First-principles data

GeSi$_2$O$_6$ [#5], [001] axis strained uniaxially by +2.4% | rigid-ion Morse (force field) | energy difference ΔE with respect to the unstrained lattice 1.808 meV atom⁻¹ | longitudinal stress in uniaxial tension (+) or compression (−) 1.712 GPa
ordered TiSi$_{0.5}$Ge$_{0.5}$ [#47], -3% biaxial strain parallel to (001) | PET-MAD-S 1.6 (machine-learned potential) | energy difference ΔE with respect to the unstrained lattice 23.97 meV atom⁻¹ | average in-plane stress (σ$_{xx}$ + σ$_{yy}$)/2 (tensile > 0) -9.199 GPa
HfSiC$_2$ [#8], -2% biaxial strain parallel to (001) | PET-MAD-S 1.6 (machine-learned potential) | energy difference ΔE with respect to the unstrained lattice 13.65 meV atom⁻¹ | average in-plane stress (σ$_{xx}$ + σ$_{yy}$)/2 (tensile > 0) -9.443 GPa
ordered In$_{0.5}$Ga$_{0.5}$As$_{0.5}$Sb$_{0.5}$ [#25], [010] axis strained uniaxially by -2.25% | DFT (PBEsol) | energy difference ΔE with respect to the unstrained lattice 3.717 meV atom⁻¹ | longitudinal stress in uniaxial tension (+) or compression (−) -1.836 GPa
FePTe3, sheet, +1% uniaxial strain in its plane, at right angles to a shortest lattice vector | PET-MAD-S 1.6 (machine-learned potential) | energy difference ΔE with respect to the unstrained lattice 0.736 meV atom⁻¹ | 2D uniaxial stress σ (positive in tension) 0.639 N/m
NaAlTe2 [I4/mcm], -0.5% biaxial strain in the (001) plane | PET-OMAD-S (machine-learned potential) | energy difference ΔE with respect to the unstrained lattice 0.214 meV atom⁻¹ | average in-plane stress (σ$_{xx}$ + σ$_{yy}$)/2 (tensile > 0) -0.186 GPa
Be$_3$La$_2$P$_4$ [#187], -0.75% biaxial strain parallel to (0001) | DFT (PBE) | energy difference ΔE with respect to the unstrained lattice 1.370 meV atom⁻¹ | average in-plane stress (σ$_{xx}$ + σ$_{yy}$)/2 (tensile > 0) -1.246 GPa
GeSe (germanium selenide), nanosheet, in-plane strain: -3%, biaxial | PET-OMat-S (machine-learned potential) (remark: doubtful: it relaxed to a cell whose proportions differ from the given one's by over 8%) | energy difference ΔE with respect to the unstrained lattice 13.56 meV atom⁻¹ | average in-plane stress σ$_{2D}$ (+ tensile, − compressive) -1.866 N/m
ordered In$_{0.5}$Al$_{0.5}$As$_{0.5}$Sb$_{0.5}$ [#25], [001] axis strained uniaxially by +3.6% | DFT (PBEsol) | energy difference ΔE with respect to the unstrained lattice 5.813 meV atom⁻¹ | longitudinal stress in uniaxial tension (+) or compression (−) 1.863 GPa
ordered Mg$_{0.4}$Zn$_{0.6}$O [#166], [11$\bar{2}$0] axis strained uniaxially by +2% | rigid-ion Morse (force field) | energy difference ΔE with respect to the unstrained lattice 3.016 meV atom⁻¹ | longitudinal stress in uniaxial tension (+) or compression (−) 5.149 GPa
NbTi$_3$Si$_2$Ge$_2$ [#47], [010] axis strained uniaxially by +1.5% | DFT (PBEsol) | energy difference ΔE with respect to the unstrained lattice 1.003 meV atom⁻¹ | longitudinal stress in uniaxial tension (+) or compression (−) 1.962 GPa
MgCo$_6$Ge$_3$Si$_3$ [#187], +2.4% (0001) biaxial strain, out-of-plane dimension fixed | DFT (PBE) (remark: doubtful) | energy difference ΔE with respect to the unstrained lattice 16.30 meV atom⁻¹
wurtzite cadmium selenide [#186], uniaxial strain ∥ [0001]: +3%, transverse dimensions constant | PBE+D3 | energy difference ΔE with respect to the unstrained lattice 5.372 meV atom⁻¹ | longitudinal stress in uniaxial tension (+) or compression (−) 2.241 GPa
ordered Sn$_{0.25}$Si$_{0.25}$Ge$_{0.5}$ [#156], +0.8% biaxial strain parallel to (0001) | DFT (LDA) | energy difference ΔE with respect to the unstrained lattice 1.446 meV atom⁻¹ | average in-plane stress (σ$_{xx}$ + σ$_{yy}$)/2 (tensile > 0) 1.179 GPa
Ga$_2$AlAs$_3$ [#44], +0.8% biaxial strain parallel to (001) | GFN1-xTB (tight binding) | energy difference ΔE with respect to the unstrained lattice 0.741 meV atom⁻¹ | average in-plane stress (σ$_{xx}$ + σ$_{yy}$)/2 (tensile > 0) 0.627 GPa
MgZnO2 [Cm], +3% biaxial strain in the (001) plane, other dimensions held | rigid-ion Morse (force field) | energy difference ΔE with respect to the unstrained lattice 17.99 meV atom⁻¹ | average in-plane stress (σ$_{xx}$ + σ$_{yy}$)/2 (tensile > 0) 7.574 GPa
MgInAlO$_4$ [#160], [1$\bar{1}$00] axis strained uniaxially by +1% | DFT (PBE) | energy difference ΔE with respect to the unstrained lattice 0.600 meV atom⁻¹ | longitudinal stress in uniaxial tension (+) or compression (−) 1.652 GPa
ScTaPd6 [P4/mmm], +1.5% uniaxial strain along [110] | DFT (PBEsol) | energy difference ΔE with respect to the unstrained lattice 2.668 meV atom⁻¹ | longitudinal stress in uniaxial tension (+) or compression (−) 3.605 GPa
HgZn$_2$O$_3$ [#146], +3.6% biaxial strain parallel to (0001) | SevenNet-0+D3(BJ) (machine-learned potential) | energy difference ΔE with respect to the unstrained lattice 15.14 meV atom⁻¹ | average in-plane stress (σ$_{xx}$ + σ$_{yy}$)/2 (tensile > 0) 4.704 GPa
HgZn$_5$S$_4$Se$_2$ [#8], +1% biaxial strain parallel to (001) | Stillinger-Weber (force field) | energy difference ΔE with respect to the unstrained lattice 1.750 meV atom⁻¹ | average in-plane stress (σ$_{xx}$ + σ$_{yy}$)/2 (tensile > 0) 1.263 GPa
HfZrGe2O8 [I-4m2], -3% biaxial strain in the (001) plane | SevenNet-l3i5 (machine-learned potential) | energy difference ΔE with respect to the unstrained lattice 24.45 meV atom⁻¹ | average in-plane stress (σ$_{xx}$ + σ$_{yy}$)/2 (tensile > 0) -11.43 GPa
SnPtSe$_2$S$_2$, nanosheet, in-plane strain: +4.5%, biaxial | MACE-MPA-0+D3(BJ) (machine-learned potential) | energy difference ΔE with respect to the unstrained lattice 43.92 meV atom⁻¹ | average in-plane stress σ$_{2D}$ (+ tensile, − compressive) 3.643 N/m
B2 CoFe [#221], uniaxial strain ∥ [001]: +2.4%, transverse dimensions constant | SevenNet-l3i5 (machine-learned potential) | energy difference ΔE with respect to the unstrained lattice 2.022 meV atom⁻¹ | longitudinal stress in uniaxial tension (+) or compression (−) 2.704 GPa
rutile titanium dioxide [#136], +2.4% biaxial strain parallel to (001) | Buckingham (force field) | energy difference ΔE with respect to the unstrained lattice 15.63 meV atom⁻¹ | average in-plane stress (σ$_{xx}$ + σ$_{yy}$)/2 (tensile > 0) 9.938 GPa
ordered Ga$_{0.5}$Al$_{0.5}$As$_{0.5}$Sb$_{0.5}$ [#160], [0001] axis strained uniaxially by -1% | DFT (LDA) | energy difference ΔE with respect to the unstrained lattice 0.979 meV atom⁻¹ | longitudinal stress in uniaxial tension (+) or compression (−) -1.126 GPa
AgCuCd [#74], [001] axis strained uniaxially by -0.75% | PET-OMat-S (machine-learned potential) | energy difference ΔE with respect to the unstrained lattice 0.106 meV atom⁻¹ | longitudinal stress in uniaxial tension (+) or compression (−) -0.268 GPa
cubic Rb$_3$Bi, [110] axis strained uniaxially by -0.8% | DFT (r2SCAN) | energy difference ΔE with respect to the unstrained lattice 0.138 meV atom⁻¹ | longitudinal stress in uniaxial tension (+) or compression (−) -0.112 GPa
NaScSe2O6 [Pnma], +6.75% shear strain between [010] and [100] | PET-MAD-S 1.6 (machine-learned potential) | energy difference ΔE with respect to the unstrained lattice 0.725 meV atom⁻¹ | shear stress σ$_s$ 0.987 GPa
WMoN2 [Imm2], -0.5% uniaxial strain along [100] | SevenNet-l3i5 (machine-learned potential) | energy difference ΔE with respect to the unstrained lattice 0.295 meV atom⁻¹ | longitudinal stress in uniaxial tension (+) or compression (−) -1.823 GPa
C11b Hf$_2$Cu, +1.6% (001) biaxial strain, out-of-plane dimension fixed | SevenNet-l3i5 (machine-learned potential) | energy difference ΔE with respect to the unstrained lattice 7.144 meV atom⁻¹ | average in-plane stress (σ$_{xx}$ + σ$_{yy}$)/2 (tensile > 0) 3.712 GPa
orthorhombic tridymite (silica) [#20], uniaxial strain ∥ [100]: +1.5%, transverse dimensions constant | Tersoff (force field) | energy difference ΔE with respect to the unstrained lattice 0.994 meV atom⁻¹ | longitudinal stress in uniaxial tension (+) or compression (−) 1.333 GPa
Cs4CdPb3Br12 [Im-3m], +1.2% biaxial strain in the (001) plane | DFT (PBEsol) | energy difference ΔE with respect to the unstrained lattice 1.720 meV atom⁻¹ | average in-plane stress (σ$_{xx}$ + σ$_{yy}$)/2 (tensile > 0) 0.636 GPa